crystal & system & functional & remark & ΔE_TS (vs. separated reactants) [eV] & activation barrier from the adsorbed state [eV] & ΔE_TS, inhibited minus uninhibited surface, each at its best site [eV] \\
\hline
amorphous SiO₂ surface with an OH density of 4.1 nm⁻² & reaction O-H* + CoCp2 → O-Co(C5H5)* + CpH (CoCp2 = bis(cyclopentadienyl)cobalt) at a full inhibitor layer of acetic acid (bound by AcOH + OH* → C2H3O2* + H2O; 3.4 per nm²), 1.45 nm² surface unit cell & r2SCAN+rVV10 & not checked against measurements; an unconfirmed saddle; one patch of a glass that a learned potential made; the slab has a lower form & 0.99 & 1.60 & 0.97 \\